Computed values

Task: estimate the rev-vdW-DF2 result for an ordered monolayer of the carboxylic acid C7HF5O2 (R-COOH → RCOO* + H*, R = pentafluorophenyl, H* on a surface anion) on unfunctionalized Cu2O(111) (molecular coverage 2.15 nm⁻², 2 per periodic cell) (remark: this kind of calculation missed its lab check; such tilts were far too large; a non-stoichiometric surface may be more stable; protons moved, so the layer isn't quite the equation's product; includes a rearrangement of the surface).
Answer: average angle between the molecular tails and the surface normal 30.5 degrees

Q: What does rev-vdW-DF2 give for HCOOH* → CHOH* + O* on Cp-precovered Ru(0001) (1.9 Cp/nm²) (cell cross-section 1.59 nm^2) (remark: this method missed its lab check on clean surfaces' barriers; an adsorbed state may be short-lived)?
A: The transition-state energy relative to the separately adsorbed products is 1.29 eV.

Q: What does r2SCAN give for N on C's site with added H near the interface of nitrided SiO2 on the polar faces of 4H-SiC (interface 1 of nitrided SiO2 on Si-face 4H-SiC (0001), 3.8 Å into the 4H-SiC) (remark: one site in one model; a metastable level in HSE06; its depth differs with its charge; the same calculation in HSE06 missed its lab check)?
A: The (+2/+1) charge transition level above the VBM of 4H-SiC is 1.18 eV and the (+1/0) charge transition level above the VBM of 4H-SiC is 0.46 eV.

Task: estimate the LAK on r2SCAN geometries result for an In atom (neighbours O at 2.06, 2.15, 2.21 and 2.27 Å; H at 2.25 Å; nearest metal In at 3.03 Å; 2.02 Å from the defect) with the most spin in its sphere at an O vacancy holding one H (charge 0; as H on metal; the missing O was bonded to 3 In and 1 Zn; nearest metals In at 2.0 Å, In at 2.1 Å, In at 2.4 Å, Zn at 2.5 Å and Zn at 3.5 Å) in amorphous In-Ga-Zn oxide (In:Ga:Zn = 2:1:1) (remark: a learned potential made the glass; it may ionize in a larger cell; this form is never the stable one in HSE06).
Answer: integrated s spin density within the atom's PAW sphere 0.080 electrons, p spin population ρ_p inside the atom's PAW sphere 0.063 electrons and spin-up minus spin-down d occupation in the atom's PAW sphere 0.006 electrons